Within LDA, Pt2CsSe3 [R-3m, no. 166] is found to have a length of lattice vector a of 7.395 Å and a c of 20.49 Å.
Within PBE, NiAl [R-3m] (under +1.6% of biaxial strain in the (0001) plane ({111} on the underlying cubic axes)) is found to have a length of lattice vector a of 2.775 Å and a c of 11.63 Å.
Within PBE+D3(BJ), substitutional In on the Mo site (In_Mo) in MoTiS4 [P-6m2, no. 187] (substitution level 1/4) is found to have a length of lattice vector a of 3.302 Å, a c of 11.71 Å, a ⟨d⟩ from the doped site to its 6 NNs of 2.575 Å and a per-atom volume change ΔV/V0 of 3.886 %.
Within PBE, substitutional Sb on the Ge site (Sb_Ge) (site 1 of 6) in SnSiGe2 [P3m1, no. 156] (substitution level 1/18) is found to have a length of lattice vector a of 4.209 Å, a c of 20.57 Å, a ⟨d⟩ from the doped site to its 4 NNs of 2.747 Å and a per-atom volume change ΔV/V0 of 1.758 %.
Within r2SCAN, Ga substituting for In (site 3 of 3) in InAlN2 [P3m1] (1 in 9) is found to have a length of lattice vector a of 3.296 Å, a c of 16.19 Å, a ⟨d⟩ from the doped site to its 4 NNs of 1.947 Å and a per-atom volume change ΔV/V0 of -1.876 %.
Within PBEsol, Hf2S (dihafnium sulfide) [P63/mmc, no. 194] is found to have a length of lattice vector a of 3.342 Å and a c of 11.66 Å. As measured, it has a = 3.374, c = 11.788 Å (hexagonal).
Within PBE, beta-tin is found to have a length of lattice vector a of 5.924 Å, a c of 3.224 Å, a crystal density of 6.969 g cm⁻³, an average nearest-neighbor distance of 3.070 Å and a shortest interatomic distance d_min of 3.070 Å. In experiments on it, a = 5.831, c = 3.182 Å (βSn, in Ni-P-Sn multiphase sample, may dissolve Ni, XRD) and the density is 7.3 g/cm³ (A5, 298 K).
Within PBE+D3(BJ), InSbSeTe2 [R3m] is found to have a length of lattice vector a of 4.170 Å, a c of 28.64 Å, a crystal density of 6.592 g cm⁻³, an average nearest-neighbor distance of 2.894 Å and an average spacing between adjacent layers of 9.546 Å.
Within PBE, CaBa3H8 [Pm-3m, no. 221] is found to have a length of lattice vector a of 6.118 Å.
Within PBE, Ga substituting for Si (site 1 of 3) in ZrSiC2 [P3m1] (16.7% Ga) is found to have a length of lattice vector a of 3.341 Å, a c of 16.99 Å, a ⟨d⟩ from the doped site to its 4 NNs of 2.093 Å and a per-atom volume change ΔV/V0 of 1.935 %.
Within PBE, substitutional Hf on the Ta site (Hf_Ta) in TaP (tantalum phosphide) [P-6m2, no. 187] (doped at 1 in 18, biaxially strained by -1.2% in the (0001) plane) is found to have a length of lattice vector a of 3.281 Å, a c of 3.379 Å, a ⟨d⟩ from the doped site to its 6 NNs of 2.570 Å and a per-atom volume change ΔV/V0 of 0.361 %.
Al3PAsSb [Imm2] was studied in PBE, where its length of lattice vector a equals 4.117 Å, its lattice parameter b equals 4.119 Å, its c equals 17.43 Å, its crystal density equals 3.467 g cm⁻³, its average nearest-neighbor distance equals 2.489 Å and its shortest interatomic distance d_min equals 2.435 Å.